Formula & Case & Method & Remark & Result \\
\hline
bare TiN(100) & reaction BuCCH → C6H9* + H* (by C-H scission, with the H going to the surface's N; BuCCH = 1-hexyne), 1.16 nm² cell & r2SCAN+rVV10 & - & Bader net atomic charge of the reacting Ti at the saddle point 1.88 e; Bader net atomic charge of the reacting N at the saddle point -1.76 e; Bader net atomic charge of the reacting C at the saddle point -0.11 e; Bader net atomic charge of the reacting H at the saddle point 0.40 e \\
bare C54 TiSi2(001) surface & reaction Hf(NMe2)4 → C8H23HfN4* + H* (by C-H scission; Hf(NMe2)4 = tetrakis(dimethylamido)hafnium) at a full inhibitor layer of 3-hexyne (bound by hexyne → C6H9* + H*; 2.6 per nm²), surface cell area 1.57 nm² & r2SCAN+rVV10 & the slab has a lower form & Bader net atomic charge of the reacting Ti at the saddle point 1.38 e; Bader net atomic charge of the reacting Si at the saddle point -0.05 e; Bader net atomic charge of the reacting C at the saddle point 0.58 e; Bader net atomic charge of the reacting H at the saddle point -0.41 e \\